First-principles data

[r²SCAN+rVV10] unsupported ultrathin film of rutile-phase TiO2 (P42/mnm) consisting of 6 cation planes parallel to (101), 2×1 cell, with 1 NH3 taken up on each face per 50 Å² cell (remark: not checked against measurements; sensitive to the arrangement of H; the k-mesh can miss a band edge): ionisation energy (mean of both faces) = 5.70 eV, depth of the conduction band minimum below the vacuum level, averaged over both faces = 3.29 eV, computed bandgap energy (counting any surface states) = 2.4 eV
[r²SCAN+rVV10] Pca2₁ ZrO2 with 6.25% Ce on the cation sites, (111) film at 0% biaxial strain, one quasi-random Zr30Ce2O64 cell: cell volume per cation = 34.41 Å3, d_polar, anion average, referenced to fluorite sites = 0.277 angstrom, average in-plane stress (positive = tensile, negative = compressive) = 0.2 GPa
[rev-vdW-DF2] CH adsorbed on the Si-terminated CoSi2(111) surface precovered with 13.5 Si atoms/nm², 1.12 nm² cell (remark: this method missed its lab check on clean surfaces): formation energy with CH4(g) and H2(g) as reference states = 0.82 eV, shift in adsorption energy vs. the clean surface (positive if weaker) = -1.07 eV
[r²SCAN on HSE06 geometries] zinc monoxide, Au_Zn, charge +2, spin 1/2, about Cs symmetry, nucleus: O with 1 Au at 2.02 Å and 3 Zn at 2.02 to 2.05 Å, 2.79 Å from the atom with the most spin (remark: in a test radical the isotropic part was over 25% off the all-electron value): Fermi contact hyperfine coupling a_iso of ¹⁷O = -1.72 MHz, uniaxial hyperfine constant b of the oxygen-17 nucleus (A∥ = a + 2b) = -3.53 MHz
[B2GP-PLYP-D3(BJ)//ωB97X-D3(BJ)] gaseous Ru(EtCp)⁻, triplet, anion of: (ethylcyclopentadienyl)ruthenium (remark: a ground state's spin is unsure): ΔE_elec (quintet − triplet) = 0.19 eV
[transition-state theory on rev-vdW-DF2//r²SCAN+rVV10 (no better than guessing on published processes)] bare Mo(110) against amorphous Si3N4 having 4.3 NH2 and 4.3 NH sites per nm², initial uptake of bis(cyclopentadienyl)dihydridomolybdenum with no inhibitor, precursor at 10 Pa (remark: this method missed its lab check on sticking probabilities; first steps on ideal surfaces, not a film's selectivity; one patch of a glass that a learned potential made; the slab has a lower form; this approach missed its lab check on selectivity; uptake on Mo(110) may be too high): log10 of the uptake rate ratio of Mo(110) to Si3N4 at 150 °C = 21.3, log10 of the uptake rate ratio of Mo(110) to Si3N4 at 250 °C = 18.3, log10 of the uptake rate ratio of Mo(110) to Si3N4 at 350 °C = 16.2
[optB88-vdW//rev-vdW-DF2] CH2CHCHCH2* + O* → CH2CHCCH2* + OH* on Rh(211) (remark: the same calculation in rev-vdW-DF2 missed its lab check): activation energy relative to the separately adsorbed reactants = 1.75 eV
[ωB97M-V/SMD//B3LYP-D4] second transition state in the aqueous cleavage of the Ge-O bond of Ge(OH)3-OH by HF2⁻, 3 further explicit waters, etchant at 1 mol/L, associative path; at this point: 2 H transfers: Ge–O(leaving group) Wiberg bond index = 0.53, central Ge atomic charge (IAO) = 1.76 e, intrinsic atomic orbital (IAO) charge of the departing oxygen = -0.80 e
[r2SCAN] zinc-blende InP (F-43m), P on In's site, charge +2 (remark: such values missed their lab check, which had only other elements; one k-point can split like atoms by about 0.3 eV): initial-state P 2p core-level binding energy shift relative to the pristine crystal for an atom 0.0 Å from the defect center = 3.63 eV, initial-state P 2p core-level binding-energy shift relative to the perfect crystal, averaged over 4 atoms 2.2 Å from the defect center = 1.34 eV, initial-state In 3d core-level binding-energy shift relative to the perfect crystal, averaged over 11 atoms 4.1 Å from the defect center = 0.64 eV
[LAK on r²SCAN geometries] amorphous indium gallium zinc oxide with an atomic ratio of In:Ga:Zn = 1:1:4, Ga atom (bonded to 4 O; 3.43 Å from the defect) at an O vacancy holding two H (charge +2; as one H on metal and a hydroxyl; the missing O was bonded to 2 Ga and 1 Zn; nearest metals Ga at 1.8 Å, Zn at 1.9 Å, Ga at 2.0 Å, Ga at 3.2 Å and Ga at 3.4 Å) (remark: such values missed their lab check; a learned potential made the glass): ⁷¹Ga quadrupole coupling constant (C_Q) = 33.9 MHz
[G₀W₀@r²SCAN + r²SCAN relaxation energies] ferroelectric orthorhombic zirconium oxide, N_O, on the 4a site with 3 Zr + 1 O neighbours at a mean 2.23 Å (remark: a charge may not be stable; an unsure finite-size correction; the carriers may be the host's own; the host's gap may be too narrow; not converged with the cell's size; not checked against measurements): ε(5+/4+) − Ev = 0.21 eV
[LC-ωPBE-D3(BJ)/SMD//B3LYP-D4] reaction in which OH⁻, accompanied by N(CH3)4⁺, splits the Si–N bond of the silicon nitride model fragment Si(OH)3-N(SiH3)2 in an aqueous medium, 3 further explicit waters, etchant at 1 mol/L, its parts already together, associative path (remark: this method missed its lab check; the change with temperature is unreliable; ωB97M-V's Si-N barriers are far below those from measured etch rates): decadic logarithm of the Eyring–Polanyi rate per bond in s⁻¹ at 80 °C with the pre-formed etchant complex at 1 mol dm⁻³ = 2.7
[HSE06-D3(BJ)//r²SCAN+rVV10] alpha-AlF3 (01-12) slab with one surplus AlF3 formula unit on the surface, ligand transfer F* + SiCl4 → Cl* + SiFCl3, which hands Cl to the added Al atom (originally bonded to 5 F; already with 2 Cl in place of as many F), 1.92 nm² cell (remark: r2SCAN+rVV10 missed its lab check on barriers; a higher saddle may lie on the way; the barrier may be largely the molecule's release from another site): energy barrier from the adsorbed state = 0.79 eV, energy of the TS referenced to the separated reactants = 0.12 eV
[r²SCAN+rVV10] Li and Ti co-doped wurtzite AlN (4.17% and 8.33% of cation sites, respectively), stress-free, one quasi-random Al42Ti4Li2N48 cell: mean Z*⊥(Al), perpendicular to c = 2.59 e, mean Z*zz of Al (z ∥ c) = 2.74 e, mean Z*⊥(Ti), perpendicular to c = 3.35 e, mean Z*zz of Ti (z ∥ c) = 3.78 e, mean Z*⊥(Li), perpendicular to c = 0.88 e, mean Z*zz of Li (z ∥ c) = 0.94 e
[LAK on r²SCAN geometries] amorphous indium gallium zinc oxide with an atomic ratio of In:Ga:Zn = 1:3:2, H atom (neighbours Ga at 1.62 Å (which has 3 O); nearest O at 2.58 and 2.60 Å) at an O vacancy holding one H (charge 0; as H on metal; the missing O was bonded to 1 In and 3 Ga; nearest metals Ga at 1.7 Å, In at 2.2 Å, Ga at 2.3 Å, Ga at 2.4 Å and Ga at 3.0 Å) (remark: a learned potential made the glass; this form is never the stable one in HSE06): l = 0 component of the spin population in the atom's PAW augmentation sphere = 0.021 electrons
[DD-PBE0 on HSE06 geometries] gallium mononitride, H_i–Fe_Ga, charge +1, spin 5/2, about C3v symmetry, nucleus: Ga with 4 N at 1.94 to 1.95 Å, 3.32 Å from the atom with the most spin, mean of 6 alike: e²qQ/h for ⁶⁹Ga = 4.40 MHz, Voronoi spin population of the atom = 0.012 electrons